[r2SCAN molecular dynamics] silicon dioxide, oxygen recoil atom, α-quartz structure, bonded to 2 Si, 180-atom cell at 0 K, kicked about 3° off the line of one of its bonds, towards that neighbour, 3° from pointing at a bonded neighbour, 71° from the c axis, on a line that passes 0.1 Å from the Si atom 1.6 Å ahead, one trajectory after a recoil of 51.4 eV: residual O vacancy count = 1, residual Si vacancy count = 1, number of displaced atoms remaining (interstitial, off-site or antisite) = 16, number of same-species replacements = 0.00, final PKA displacement = 3.9 Å